Computed values

[rev-vdW-DF2] CuAl (C2/m), (100) surface, outer planes as cut: Al/Al/Cu/AlCu at depths of 0.0/0.3/0.5/1.5 Å, axes: 12.1 × 4.1 × 6.9 Å (remark: not checked against measurements): work function = 4.43 eV
[r²SCAN on r²SCAN+rVV10 geometries] unsupported (001) nanosheet comprising 6 cationic layers of orthorhombic Pca21-HfO2, polar axis c, 1×2 cell, with 2 × (OH⁻ added on the positive face and H⁺ added on the negative face), doped with 1 Ti for Hf per 52 Å² cell, dopants in the middle layers (remark: not checked against measurements): solution energy (taking up rutile TiO2 and giving off monoclinic HfO2) = 0.231 eV per Ti
[r²SCAN] niobium nitride (Nb2N) (P-31m), Ag dopant on a N site, most favorable crystallographically distinct site: Bader charge of Ag = -1.32 e, magnetic moment of Ag = 0.0 μB, relaxation volume = 21.4 Å³, shortest Ag-Nb distance = 2.52 Å, shortest Ag-N distance = 3.15 Å
[HSE06 + transition-state theory with a kT/h prefactor] O vacancy in the near-interface region of SiO2 on polar-face 4H-SiC, 3.1 Å into the amorphous SiO2 from interface 1, the Si face, (0001), of 4H-SiC against SiO2, total charge 0, reaction: Si-Si + H2 → Si-H + H-Si (remark: one path at one site in one model; not checked against measurements): log10 of the zero-point-corrected forward rate per second (at 125 °C) = -8.5, log10 of the zero-point-corrected forward rate per second (at 400 °C) = 0.5, log10 of the zero-point-corrected reverse rate per second (at 125 °C) = -17.7, log10 of the zero-point-corrected reverse rate per second (at 400 °C) = -5.0
[PBEsol] a 6-atom W cluster on bare θ-TaN(0001), ending in Ta, lowest flat-lying form: shortest W-W distance within the cluster = 2.35 Å, shortest distance to a surface Ta atom = 2.57 Å, net Bader charge on the cluster = -1.94 e, net Hirshfeld spin moment on the cluster = 0.0 μB, adhesion energy against the free cluster frozen in this shape (positive if bound) = 23.74 eV
[scalar-relativistic r²SCAN] an isolated pair of neutral Sc and La atoms, lowest electronic state found, spin-unrestricted: net number of unpaired spins (0.8 Å apart) = 0.00, net number of unpaired spins (0.9 Å apart) = 0.00, net number of unpaired spins (1 Å apart) = 2, net number of unpaired spins (1.1 Å apart) = 2, net number of unpaired spins (1.2 Å apart) = 4, net number of unpaired spins (1.3 Å apart) = 4
[RPBE//rev-vdW-DF2] bond scission of adsorbed Al(C2H5)F2 that gives AlF2* and C2H5* on the Al-terminated (110) surface of Al3Ti (remark: this method puts whole depositions too far uphill): reaction energy (each species adsorbed separately) = 0.41 eV
[r²SCAN+rVV10] Mo(110) (clean surface), reaction MoO2Cl2 → MoO2Cl* + Cl* at a full inhibitor layer of CF3COOH (bound by CF3COOH → C2OF3* + O* + ½ H2; 3.9 per nm²), less one molecule per cell,, in-plane cell area 1.54 nm² (remark: not checked against measurements): reaction energy (from the separated reactants to the adsorbed products) = -2.02 eV